{"formula": "AlSbO3", "sg": "R-3", "xc": "r2SCAN+rVV10", "magnetization M [Bohr magnetons per atom]": 0.00}
{"formula": "Ca2IrH4", "sg": "I4/mmm, tetragonal", "xc": "PBEsol", "magnetization M [Bohr magnetons per atom]": 0.00}
{"formula": "RaBeCl4", "sg": "C2/m, monoclinic", "xc": "r2SCAN+rVV10", "magnetization M [Bohr magnetons per atom]": 0.00}
{"formula": "Ti3Tc2H2", "sg": "I4/mmm, tetragonal", "xc": "r2SCAN", "magnetization M [Bohr magnetons per atom]": 0.00}
{"formula": "Rb2Au3", "sg": "P4332", "xc": "r2SCAN", "magnetization M [Bohr magnetons per atom]": 0.00}
{"formula": "ZrIrBe", "sg": "Pnma", "xc": "PBEsol", "magnetization M [Bohr magnetons per atom]": 0.00}
{"formula": "zeta-V2O5", "sg": "C2/m", "xc": "r2SCAN", "magnetization M [Bohr magnetons per atom]": 0.00}
{"formula": "Cu2AuTaSe4", "sg": "P-42m, tetragonal", "xc": "r2SCAN", "magnetization M [Bohr magnetons per atom]": 0.00}
{"formula": "Tl2CuIn3S6", "sg": "R3m, rhombohedral", "xc": "r2SCAN", "magnetization M [Bohr magnetons per atom]": 0.00}
{"formula": "PbSn2S3", "sg": "I4/mmm, tetragonal", "xc": "r2SCAN+rVV10", "magnetization M [Bohr magnetons per atom]": 0.00}
{"formula": "Bi2Te3", "sg": "R-3m, rhombohedral", "xc": "HSE06+D3", "magnetization M [Bohr magnetons per atom]": 0.00}
{"formula": "GeO2", "sg": "P-31m, trigonal", "xc": "r2SCAN", "magnetization M [Bohr magnetons per atom]": 0.00}